{"compound": "saddle point for the gas-phase Co(CH2CHCH2)(CO)3 + H2O2 → Co(OOH)(CO)3 + CH3CHCH2 protonolysis reaction", "system": "along the triplet reaction path", "method": "ωB97X-D3(BJ)", "d(Co–C) of the breaking bond [Å]": 2.24, "Mayer bond index of the breaking Co···C bond": 0.64, "d(H–O) of the breaking bond [Å]": 1.21, "Mayer bond index of the breaking H···O bond": 0.44, "r_Co–O (forming bond) [Å]": 2.20, "Mayer bond order of the incipient Co···O bond": 0.31}
{"compound": "intermediate minimum on the potential energy surface for the gas-phase ligand exchange Co(CH2CHCH2)(CO)3 + AlH(CH3)2 → CoH(CO)3 + Al(CH2CHCH2)(CH3)2", "system": "singlet, not on the pathway, new bonds present alongside those to be cleaved", "method": "ωB97X-V", "cobalt–carbon distance for the bond that the reaction cleaves [Å]": 2.05, "Mayer bond order for the cobalt–carbon bond that undergoes cleavage in the reaction": 0.89, "aluminum–hydrogen distance for the bond that the reaction cleaves [Å]": 1.86, "Mayer bond order for the aluminum–hydrogen bond that undergoes cleavage in the reaction": 0.36, "separation of the cobalt and hydrogen atoms between which the reaction forms a bond [Å]": 1.53, "MBO(Co–H) for the bond formed during the reaction": 0.51}